Simulation summary

formula; case; theory; remark; Mo 3d5/2 core-level binding energy relative to E_F (calibrated against one experimental peak) [eV]; Mo 3d5/2 chemical shift referenced to the substrate's own Mo 3d5/2 line [eV]
adsorbate-free Mo(110); "surface Mo atom (bonded to 10 Mo, and to In of the adsorbate; level with the adsorbate-free surface's top heavy atom; one of 3 alike) beside reacted InCl3 (split into In (on Mo) and 3 × Cl (on Mo)), θ = 0.89 nm⁻²"; RPBE ΔSCF on r²SCAN+rVV10 geometries; "its lab check passed, but had no case like this; other products may be lower"; 227.57; -0.33